We ran PET-OMat-S (machine-learned potential) on Cd1 Pd2 (C2/m) (on the lattice of Pd2In) and found that its K_0 is 116 GPa.
When Ga2 In4 Se3 Te3 (P3m1) is calculated with mBEEF (remark: doubtful: it includes the strain energy of another functional's geometry), the ΔE_f is -0.48 eV atom⁻¹.
We ran r2SCAN on In3 Ni4 Y2 (P-3m1) (on the lattice of Y2Pd4In3) and found that its density of states N(E) averaged over approximately E_F ± 0.2 eV is 0.674 states/eV per atom.
When Ca2 Ga4 La1 Si4 Y1 (C2/m) is calculated with PBEsol (remark: without LO-TO splitting), the top zone-centre optical mode is 383 1/cm.
When Al1 Ge1 O6 Ta1 (P4_2nm) (+2% uniaxial strain along [001]) is calculated with r2SCAN, the m_h* (harmonic average over directions) is 1.584 m_e, the energy difference ΔE with respect to the unstrained lattice is 5.068 meV/atom and the uniaxial stress (tension positive) is 8.280 GPa.
We ran SevenNet-l3i5 (machine-learned potential) on Ag3 Ca2 Ga1 (R-3m) and found that its lowest optical phonon frequency at Γ (imaginary shown as negative) is 54.19 1/cm.
We ran r2SCAN on HfTiSn2Se8 (P-1) (remark: doubtful: the average over energy may be far from the value at the Fermi level itself, and can even change the other way) and found that its density of states N(E) averaged over approximately E_F ± 0.4 eV is 0.264 states/eV per atom.
When In1 S2 Sc1 (R3m) is calculated with vdW-DF2, the m_e* is 0.48 m_e.